- CaPS3, neutral Ca vacancy defect in a sheet, 40-atom cell: PBEsol+D3 E_vac − E_VBM 6.74 eV
- Sc2S2Te in Immm, (010) surface, 5.1 Å film: HISS E_vac − E_VBM 6.47 eV
- monoclinic Cu2CdGeSSe3 in Cm, #8, (010) face, 8.0 Å film: BEEF-vdW E_vac − E_VBM 5.65 eV
- hexagonal MgPbSSe in P-6m2, #187, (11-20) face, 8.0 Å film: DFT-r2SCAN E_vac − E_VBM 5.41 eV
- AgBi2Se3Cl in P21/m, (010) surface, 8.2 Å film: HISS E_vac − E_VBM 5.94 eV
- TiGeO4 in C2/m, (100) surface, 9.3 Å film: HSE12s E_vac − E_VBM 7.51 eV
- orthorhombic Zn2NBr in Pna21, #33, (100) face, 6.2 Å film: vdW-DF-cx E_vac − E_VBM 5.69 eV
- Bi3AsSe3 in P21/m, (010) surface, 8.4 Å film: DFT-PBEsol E_vac − E_VBM 4.97 eV
- monoclinic TiMo2S5Se in Cm, #8, two-dimensional crystal, 2 layers: HISS (remark: doubtful: this k-mesh is coarse for a metal) E_vac − E_VBM 6.60 eV
- RbSr2TaO5 in Immm, (010) surface, 6.2 Å film: DFT-PBEsol E_vac − E_VBM 4.75 eV
- cubic PdSnS in P213, #198, (001) face, 12.2 Å film: DFT-r2SCAN E_vac − E_VBM 5.12 eV
- tetragonal Fr4OCl2 in I4/mmm, #139, (100) face, 14.5 Å film: DFT-r2SCAN E_vac − E_VBM 2.06 eV